amorphous ternary oxide containing gallium and zinc in a mole ratio of 5 to 1, O atom (bonded to 3 Ga; 3.50 Å from the defect) at an O vacancy (charge 0; the missing O was bonded to 3 Ga; nearest metals Ga at 1.5 Å, Ga at 1.7 Å, Ga at 2.9 Å, Ga at 3.0 Å and Zn at 3.5 Å) by HSE06 on r²SCAN geometries (remark: such values missed their lab check; a learned potential made the glass) → electric quadrupole coupling constant C_Q of the O-17 nucleus 6.88 MHz